When H–Si–NH–Si–OH dimers is calculated with VASP (PBE, initial state), the O 1s shift is 0.07 eV and the Si 2p shift of the left atom is 0.20 eV. When the H2N–Si–Si(O)–OH surface dimer under +2% strain is calculated with Quantum ESPRESSO (PBE, equivalent core), the O 1s shift is 0.03 eV and the Si 2p shift of the left atom is 0.46 eV. We ran VASP (PBE, initial state) on the H3CO-Si(O)(O)-NH-Si-OH dimer structure and found that its O 1s shift is 0.54 eV and its Si 2p shift of the right atom is 0.58 eV. We ran Quantum ESPRESSO (PBE, equivalent core) on the HO–Si(NH)–NH–Si–SH dimer under +1.5% strain and found that its O 1s shift is -0.05 eV and its Si 2p shift of the right atom is 1.18 eV.